Calculated properties

In experiments on unstrained SiC (2H, P63mc), the band gap is 3.2 eV. We ran hybrid DFT (HSE06) on wurtzite SiC (+0.8% uniaxial strain along [1-100]) and found that its calculated energy band gap is 3.24 eV.
We ran MS-B86bl on HgMg<sub>2</sub>SSe<sub>2</sub> (P3m1, #156) and found that its calculated energy band gap is 0.83 eV.
When As₂AuK₄Rb (No. 166) is calculated with WC, the calculated energy band gap is 0.72 eV.
When ZnAg3 (Pmmm) is calculated with hybrid DFT (HSE06), the calculated energy band gap is 0.00 eV.
We ran DFT (r2SCAN) on Al<sub>3</sub>PAs<sub>2</sub> (Imm2, #44) (at 8 GPa) and found that its calculated energy band gap is 1.63 eV.
We ran LAK on LaAuPdIn (R3m, #160) and found that its calculated energy band gap is 0.00 eV.
We ran r²SCAN+SOC on ZrTa<sub>2</sub>Nb<sub>2</sub> (C2/m, #12) and found that its calculated energy band gap is 0.00 eV.
When GaAl<sub>2</sub>NP<sub>2</sub> (P3m1, #156) (+0.5% biaxial strain in the (0001) plane) is calculated with DFT-PBEsol (remark: doubtful: the gap is so narrow that the bands may be crossed or inverted), the calculated energy band gap is 0.06 eV.